Computed values

* α-cristobalite SiO<sub>2</sub>(101) slab with 4.9 single Si–OH groups per square nanometer of surface, reaction O-H* + O-Mg(C5H5)* → (O)2Mg* + CpH (later ligand exchange; following O-H* + MgCp2 → O-Mg(C5H5)* + CpH; the grafted Mg is bonded to one O and one OH of the surface), simulation cell of area 1.63 nm²: HSE06-D3(BJ)//r²SCAN+rVV10 computed gap between the highest occupied and lowest unoccupied levels of the unreacted thin slab (surface states included) 4.80 eV, vacuum-referenced highest occupied level of the unreacted slab -6.37 eV, E<sub>LUMO</sub> of the slab vs. vacuum (before the step) -1.57 eV
* β-Si<sub>3</sub>N<sub>4</sub>(0001) surface with 6.0 NH<sub>2</sub>/nm² and 6.0 NH/nm², reaction N-InMe(NH2)* + NH3 → N-In(NH2)2* + CH4 (co-reactant's ligand exchange; following N-H* + InMe3 → N-InMe2* + CH4 and then N-InMe2* + NH3 → N-InMe(NH2)* + CH4; the grafted In is bonded to one N and two NH2 of the surface), simulation cell of area 1.50 nm²: HSE06-D3(BJ)//r²SCAN+rVV10 computed gap between the highest occupied and lowest unoccupied levels of the unreacted thin slab (surface states included) 4.12 eV, vacuum-referenced highest occupied level of the unreacted slab -5.06 eV, E<sub>LUMO</sub> of the slab vs. vacuum (before the step) -0.94 eV, computed transition-state bandgap of the thin slab with surface states included 3.70 eV, computed band gap of the thin slab after the reaction step (surface states included, any gas-phase product removed) 4.07 eV, E<sub>HOMO</sub> (slab, vs. vacuum, after reaction, any gas product removed) -5.08 eV